The (Sc_Si–Mg_Si) defect complex in 4H-SiC (4H, charge state -1, S = 1, Si(h) and Si(k) sites, approx. C1 symmetry) was studied in DD-PBE0 on HSE06 geometries (remark: such values missed their lab check; the ground state is unsure; not corrected for spin contamination; values under 150 MHz may be the supercell's), where its spin-spin contribution to the zero-field splitting D equals -1531 MHz and its unsigned ZFS E value (electron spin dipolar term only) equals 114 MHz.